First-principles data

* hexagonal Cu3As in P6_3cm: r²SCAN net magnetic moment μ 0.0 μB/atom
* tetragonal ZnGa2SnP4 in I-4, H_i center: r²SCAN (remark: may include the filling of a band) binding energy Eb of one inserted H atom -1.71 eV
* CaY3CuAu3GaSi3 in P63/mmc: r²SCAN density ρ 7.52 g/cm³, signed distance to the hull of all other phases (positive above) 49 meV/atom, cohesive energy (E_coh) 4.58 eV atom⁻¹, electronic density of states at the Fermi level N(EF) 0.48 per eV per atom
* orthorhombic Ca2ZrO4 in Pbam, (1 3 0) facet: r²SCAN surface formation energy 1.3 J m⁻²